Calculated properties

[HSE06 ΔSCF on r²SCAN geometries] amorphous InGaZnO4, Ga atom (neighbours O at 1.83, 1.83 and 1.88 Å; H at 1.55 Å; nearest metal Zn at 2.90 Å; 1.55 Å from the defect) at an O vacancy holding one H (charge -1; as H on metal; the missing O was bonded to 1 In, 1 Ga and 2 Zn; nearest metals Ga at 2.0 Å, In at 2.1 Å, Zn at 2.3 Å, Zn at 2.4 Å and In at 3.6 Å) (remark: not checked against measurements; a learned potential made the glass; it may ionize in a larger cell; metals trap two of the electrons, and in HSE06 such forms are almost never as stable as charge +1; without the cell's charged background, about 0.2 eV higher per unit of positive charge): XPS chemical shift ΔEb of the Ga 2p level relative to its mean in the defect-free film = -0.17 eV